crystal & symmetry & case & method & result & measured \\
\hline
rhombohedral C₅HfTa₄ & R3̄m & under biaxial strain of +1% in the (0001) plane & DFT-LDA & DOS near E_F (about ±0.2 eV) 0.268 states/eV per atom & - \\
CdZnSeTe & Pmm2 & - & DFT (PBE) & cell parameter a 4.340 Å; cell length b 4.388 Å; c-axis lattice parameter 6.218 Å; mass per unit volume 5.391 g cm⁻³; mean NN distance 2.612 Å; shortest Zn–neighbor distance in the first coordination shell 2.546 Å & - \\
tetragonal CeO₂ & P4₂/mnm & - & DFT (PBEsol) & mass per unit volume 6.159 g cm⁻³; mean NN distance 2.245 Å; cell parameter a 5.074 Å; c-axis lattice parameter 3.605 Å; closest interatomic contact involving cerium 2.245 Å & CeO2 (Fm-3m): density 7.28 g/cm³ \\
orthorhombic Ge₂Pt & Pnnm & strained +3% in shear between [010] and [100] & DFT (PBEsol) & DOS near E_F (about ±0.2 eV) 0.368 states/eV per atom & - \\
hexagonal GaIr₂Sb & P6̄m2 & strained +4.5% in shear between [112̄0] and [11̄00] & PET-MAD-S 1.6 (machine-learned potential) & strain energy E_s 2.123 meV/atom; tangential stress 0.892 GPa & - \\
In4TeSeS2 & P3m1 & - & SevenNet-l3i5+D3(BJ) (machine-learned potential) & G_VRH 10.24 GPa; Young's modulus (Voigt–Reuss–Hill average) 27.38 GPa; single-crystal elastic constant C11 56.68 GPa; single-crystal elastic constant C12 29.33 GPa; single-crystal elastic constant C13 15.33 GPa; single-crystal elastic constant C33 33.49 GPa & - \\
orthorhombic AsN & Cmc2₁ & - & DFT-LDA & calculated minimum direct band gap 1.624 eV & - \\
orthorhombic ordered Zr₀.₂₅Ti₀.₇₅Si & Pmmm & -1% [100] uniaxial strain & DFT-LDA & DOS near E_F (about ±0.2 eV) 0.581 states/eV per atom & - \\
rhombohedral Ag₃Br₂Cl₂Cu & R3̄m & - & DFT (PBE) & volume per atom 22.0 A^3/atom & - \\
trigonal Ag₃Br₂Cl & P3̄m1 & - & PBE+D4 & ΔH_f -0.47 eV atom⁻¹ & - \\
SnGe3Te4 & C2/m & -0.8% uniaxial strain along [001] & DFT (PBEsol) & strain energy E_s 0.434 meV/atom; σ (uniaxial, tension positive) -0.601 GPa & - \\
rhombohedral ordered Si₀.₅Sn₀.₅ & R3̄m & - & optB88-vdW & bulk modulus 46 GPa & - \\